DFT results

MnAu4 (I4/m); r2SCAN; magnetic moment: 0.87 μB per atom; vs experimental value: saturation moment per atom = 0.83 μB (Ni4Mo type, extrapolated to 0 K)
WMoRu (P4/nmm); SevenNet-l3i5 (machine-learned potential); lowest ω_opt(Γ) (< 0 if imaginary): 85.32 cm^-1